First-principles data

According to r2SCAN+rVV10, tetragonal (P42/nmc) Hf0.5Zr0.5O2 with Ho on 12.5% of the cation sites and compensating vacancies on 3.12% of the O sites (stress-free, one quasi-random Hf14Zr14Ho4O62 cell) has an effective CN of Ho of 7.8, a mean bond length at Ho sites of 2.325 Å, an effective CN of Hf of 6.6, a mean bond length at Hf sites of 2.133 Å, an effective CN of Zr of 6.9 and a mean bond length at Zr sites of 2.161 Å.